DFT results

r²SCAN+rVV10 gives a single Pt adatom on bare α-Al2O3(0001) (remark: the program warned about an electronic state) a distance to the nearest O atom (at the easiest hop's saddle) of 2.24 Å, a height above the clean surface's outermost atom (at the easiest hop's saddle) of 1.88 Å, a Bader charge (at the easiest hop's saddle) of -0.18 e and a magnitude of its Hirshfeld spin moment (at the easiest hop's saddle) of 0.03 μB.
PBEsol predicts that a single Rh adatom on Rh(111) with a quarter monolayer of O (remark: the added element's arrangement is assumed) has a distance to the nearest O atom (at the easiest hop's saddle) of 1.85 Å, a height above the clean surface's outermost atom (at the easiest hop's saddle) of 0.70 Å, a Bader charge (at the easiest hop's saddle) of 0.39 e and a magnitude of its Hirshfeld spin moment (at the easiest hop's saddle) of 0.00 μB.
r²SCAN+rVV10 gives a single ruthenium adatom on a bare MgO(100) surface a distance to the nearest O atom (at its lowest site) of 1.95 Å, a height above the clean surface's outermost atom (at its lowest site) of 1.99 Å, a Bader charge (at its lowest site) of -0.23 e and a magnitude of its Hirshfeld spin moment (at its lowest site) of 1.90 μB.
r²SCAN+rVV10 predicts that a single H adatom on bare rutile TiO2(110) (remark: may depend on the cell and k-mesh; depends on the slab's thickness) has a distance to the nearest O atom (at its lowest site) of 0.96 Å, a height above the clean surface's outermost atom (at its lowest site) of 0.98 Å, a Bader charge (at its lowest site) of 0.61 e and a magnitude of its Hirshfeld spin moment (at its lowest site) of 0.00 μB.
r²SCAN+rVV10 gives a single Mo atom adsorbed on W(110) precovered with a (2×1) half monolayer of O in threefold hollows a distance to the nearest O atom (at the easiest hop's saddle) of 2.05 Å, a height above the clean surface's outermost atom (at the easiest hop's saddle) of 0.85 Å, a Bader charge (at the easiest hop's saddle) of 0.75 e and a magnitude of its Hirshfeld spin moment (at the easiest hop's saddle) of 1.75 μB.
r²SCAN+rVV10 predicts that an individual Ru adatom on Cu(100) in the presence of 0.25 ML of coadsorbed O (remark: the adatom is metastable, as it's lower once it enters or rearranges the surface; functionals disagree on its spin; the added element's arrangement is assumed) has a distance to the nearest O atom (at its lowest site) of 1.81 Å, a height above the clean surface's outermost atom (at its lowest site) of 0.89 Å, a Bader charge (at its lowest site) of 0.81 e and a magnitude of its Hirshfeld spin moment (at its lowest site) of 0.53 μB.
r²SCAN+rVV10 predicts that an adsorbed Ir monomer on TiN(111) precovered with one monolayer of O in the positions of the next N atoms (remark: an idealized termination) has a distance to the nearest O atom (at the easiest hop's saddle) of 1.88 Å, a height above the clean surface's outermost atom (at the easiest hop's saddle) of 0.94 Å, a Bader charge (at the easiest hop's saddle) of -0.02 e and a magnitude of its Hirshfeld spin moment (at the easiest hop's saddle) of 0.00 μB.
rev-vdW-DF2 predicts that a single Cu adatom on bare RuO2(110) has a distance to the nearest O atom (at the easiest hop's saddle) of 1.98 Å, a height above the clean surface's outermost atom (at the easiest hop's saddle) of 0.84 Å, a Bader charge (at the easiest hop's saddle) of 0.70 e and a magnitude of its Hirshfeld spin moment (at the easiest hop's saddle) of 0.01 μB.